## monoclinic Au5Sn (P2/m)
HSE12 results
remark: doubtful
density of states within about 0.2 eV of the Fermi energy: 0.252 states/eV per atom

## orthorhombic FeSnSi2 (Cmcm)
DFT (r2SCAN) results
density of states within about 0.2 eV of the Fermi energy: 0.393 states/eV per atom

## rhombohedral Pd2NiSb4 (R-3m)
DFT (r2SCAN) results
density of states within about 0.2 eV of the Fermi energy: 0.498 states/eV per atom

## trigonal Nb2Mo2CN3 (P3m1), uniaxial [0001] strain of -1.2%
DFT (PBEsol) results
density of states within about 0.2 eV of the Fermi energy: 0.429 states/eV per atom
ΔE vs. the undeformed cell: 3.029 meV atom⁻¹
uniaxial normal stress (compression negative): -7.312 GPa

## Mg2Hg2S3Te (Pmmm)
DFT (r2SCAN) results
density of states within about 0.2 eV of the Fermi energy: 0.150 states/eV per atom

## Ca2ReO4 (I4/mmm)
DFT (r2SCAN) results
density of states within about 0.2 eV of the Fermi energy: 0.263 states/eV per atom

## tetragonal Fe4Al3Ge (P4/mmm)
DFT (PBEsol) results
density of states within about 0.2 eV of the Fermi energy: 0.966 states/eV per atom
spin polarization P close to the Fermi level: -53.07 %
G_VRH: 114.6 GPa
isotropic Young's modulus in the Voigt–Reuss–Hill (VRH) scheme: 288.2 GPa
elastic stiffness constant C11: 311.2 GPa
elastic stiffness constant C12: 145.6 GPa

## trigonal MgLaNi2As2 (P-3m1)
DFT (PBEsol) results
density of states within about 0.2 eV of the Fermi energy: 0.504 states/eV per atom

## hexagonal Y3FeAl5 (P-62m)
HISS results
remark: not the ground state
density of states within about 0.2 eV of the Fermi energy: 0.274 states/eV per atom
spin polarization P close to the Fermi level: -4.47 %
largest single-site spin moment (m_max): 3.086 Bohr magnetons

## rhombohedral WSi3C4 (R3m)
LAK results
density of states within about 0.2 eV of the Fermi energy: 0.203 states/eV per atom

## orthorhombic Mo3Au5 (Cmmm), under an applied pressure of 6 GPa
SOGGA results
density of states within about 0.2 eV of the Fermi energy: 1.128 states/eV per atom

## tetragonal AuAg4 (I4/mmm)
hybrid DFT (HSE06) results
density of states within about 0.2 eV of the Fermi energy: 0.202 states/eV per atom